Calculations on monoclinic La2MgFeO6 in C2/m, No. 12 with r2SCAN+U shifted to the HSE06 gap yield a birefringence at long wavelengths of 0.310 and a birefringence at 589 nm of 0.423. Calculations on monoclinic K5UO6 in C2/m, No. 12 with r2SCAN shifted to the HSE06 gap yield a birefringence at long wavelengths of 0.022 and an onset of direct absorption at 1 per μm of 1.27 eV.